With r2SCAN, we obtain for CaCu (P63/mmc) (constrained to the SrCu lattice) a D(E) averaged from about 0.2 eV below to about 0.2 eV above EF of 0.597 states/eV per atom, a Hill-averaged shear modulus GH of 8.31 GPa, an E_VRH of 19.56 GPa, an elastic stiffness constant C11 of 47.19 GPa, an elastic stiffness constant C12 of 16.46 GPa and an elastic stiffness constant C13 of -2.21 GPa.

With BEEF-vdW, we obtain for Mo5Ru2 (C2/m) a D(E) averaged from about 0.2 eV below to about 0.2 eV above EF of 0.940 states/eV per atom.

With HSE06, we obtain for ScRh4In3 (R-3m) (+2.25% shear strain between [1-100] and [0001]) (remark: doubtful: the average over energy may be far from the value at the Fermi level itself, and can even change the other way) a D(E) averaged from about 0.2 eV below to about 0.2 eV above EF of 0.301 states/eV per atom.

With PBEsol, we obtain for VCrFe (P4/nmm) a D(E) averaged from about 0.2 eV below to about 0.2 eV above EF of 0.673 states/eV per atom, a spin polarisation of the electronic states near the Fermi level of -1.03 %, a largest atomic spin magnetic moment of 1.760 Bohr magnetons, an E_MCA (positive: easy axis, negative: easy plane) of -0.007 meV per atom, a MAE density (easy axis if positive) of -0.093 MJ/m³ and an orbital magnetic moment μL of the most magnetic species of 0.035 Bohr magnetons.

With rVV10, we obtain for 1T-SiTe2 (P-3m1) (-1.2% uniaxial strain along [1-100]) a D(E) averaged from about 0.2 eV below to about 0.2 eV above EF of 0.514 states/eV per atom, a ⟨vF⟩ of 5.084 10⁵ m/s, an E_strained − E_unstrained of 0.751 meV per atom and a uniaxial stress (tension positive) of -0.721 GPa.

Calculations on Rh3CuAl4 (Pmmm) with LDA yield a D(E) averaged from about 0.2 eV below to about 0.2 eV above EF of 0.389 states/eV per atom.

With HSE06, we obtain for V6CrFe (Cmmm) (P = 5 GPa) a D(E) averaged from about 0.2 eV below to about 0.2 eV above EF of 0.736 states/eV per atom.

With r2SCAN, we obtain for Sc5RhAg4 (P4/mmm) a D(E) averaged from about 0.2 eV below to about 0.2 eV above EF of 0.724 states/eV per atom.

Calculations on V3Mn3Ge2 (Pmm2) with r2SCAN yield a D(E) averaged from about 0.2 eV below to about 0.2 eV above EF of 0.739 states/eV per atom.

With HSE12, we obtain for ZrBi (P213) a D(E) averaged from about 0.2 eV below to about 0.2 eV above EF of 0.353 states/eV per atom, a Hill-averaged shear modulus GH of 60.00 GPa, an E_VRH of 151.0 GPa, an elastic stiffness constant C11 of 206.3 GPa, an elastic stiffness constant C12 of 53.26 GPa and an elastic stiffness constant C44 of 50.96 GPa.

Calculations on Ti2GaC (R3m) (-2% uniaxial strain parallel to [1-100]) with r2SCAN yield a D(E) averaged from about 0.2 eV below to about 0.2 eV above EF of 0.298 states/eV per atom, a ⟨vF⟩ of 4.667 10⁵ m/s, an E_strained − E_unstrained of 5.287 meV per atom and a uniaxial stress (tension positive) of -6.201 GPa.

Calculations on a 2D slab of ordered CdSe0.5Te0.5 with r2SCAN yield a D(E) averaged from about 0.2 eV below to about 0.2 eV above EF of 0.179 states/eV per atom.

Calculations on PdNiInSn (P4mm) (-2.4% uniaxial strain parallel to [001]) with SCAN yield a D(E) averaged from about 0.2 eV below to about 0.2 eV above EF of 0.369 states/eV per atom and a ⟨vF⟩ of 6.703 10⁵ m/s.

Calculations on ZrSn (Cmcm) with r2SCAN yield a D(E) averaged from about 0.2 eV below to about 0.2 eV above EF of 0.463 states/eV per atom and a ⟨vF⟩ of 3.722 10⁵ m/s.

With vdW-DF2, we obtain for La3Cu2Ge4 (C2/m) a D(E) averaged from about 0.2 eV below to about 0.2 eV above EF of 0.467 states/eV per atom.

With PBEsol, we obtain for TiCoPtAl (F-43m) a D(E) averaged from about 0.2 eV below to about 0.2 eV above EF of 0.796 states/eV per atom, a ⟨vF⟩ of 2.190 10⁵ m/s, a spin polarisation of the electronic states near the Fermi level of -12.09 %, an elastic stiffness constant C11 of 187.1 GPa, an elastic stiffness constant C12 of 196.6 GPa and an elastic stiffness constant C44 of 106.9 GPa.